DFT-HSE06 predicts that CaBePH (P3m1) has a total magnetic moment per atom of 0.00 μ_B/atom. r²SCAN+U+rVV10 predicts that TiWSiO4(PO4)2 (P-1) has a total magnetic moment per atom of 0.00 μ_B/atom. r²SCAN+rVV10 gives HgAu7TcSb7F48 (P1) (remark: the magnetic order is undecided) a total magnetic moment per atom of 0.05 μ_B/atom. DFT-r2SCAN predicts that LiYO2 (R-3m) has a total magnetic moment per atom of 0.00 μ_B/atom. DFT-r2SCAN predicts that LuMo(PO4)3 (R-3) has a total magnetic moment per atom of 0.00 μ_B/atom. DFT-r2SCAN predicts that Zr3Ta2Ga3C (P4/mmm) has a total magnetic moment per atom of 0.00 μ_B/atom. DFT-r2SCAN gives Ir2CuGa3 (C2) a total magnetic moment per atom of 0.00 μ_B/atom. r²SCAN+rVV10 predicts that Ba2N (P6_3mc) has a total magnetic moment per atom of 0.00 μ_B/atom. DFT-r2SCAN predicts that ScCo4Bi (F-43m) has a total magnetic moment per atom of 1.00 μ_B/atom. rev-vdW-DF2 predicts that laurite (RuS2) has a total magnetic moment per atom of 0.00 μ_B/atom. DFT-PBEsol predicts that CdSnF4 (C2/c) has a total magnetic moment per atom of 0.00 μ_B/atom. DFT-r2SCAN predicts that Hf2S (P6_3/mmc) has a total magnetic moment per atom of 0.00 μ_B/atom.